Simulation summary

[r²SCAN] TiSi2 in Fddd, O_{i} center, another low-energy configuration, O with 2 neighboring Si, 1.26 Å from the closest Si site of the perfect crystal: shortest O-Si interatomic distance = 1.68 Å
[r²SCAN] RhSi in Pnma, V_Rh–O complex, O coordinated by 3 Si: shortest O-Si interatomic distance = 1.74 Å, off-center displacement of O from the vacancy at the nearest ideal Rh site = 1.20 Å
[r²SCAN] O at the asymmetric 61.9° grain boundary (1 -5 5)/(-7 -1 1) (Σ17) in fluorite CoSi2, lowest arrangement found, 3.96 solute atoms per nm² (remark: the solute changed the boundary's structure; a lower structure may exist; without spin, though a magnetic state lies lower): d_min(O-Si) = 1.66 Å, average Bader charge of the O solute atoms = -1.70 e, mean Voronoi volume V_Vor per O impurity atom = 12.6 Å3